Simulation summary

At the r2SCAN, from the Fermi surface level, La5Ge3 (space group P63/mcm) shows an average plasma frequency of 1.72 eV. According to r2SCAN+D4, from the Fermi surface, RhSe3 (space group C2/m) has an average plasma frequency of 1.61 eV. At the r2SCAN, from the Fermi surface level, beta-molybdenum monoboride shows an average plasma frequency of 6.87 eV. According to PBEsol, from the Fermi surface, Sr3Si3H2 (space group Cmcm) has an average plasma frequency of 2.75 eV.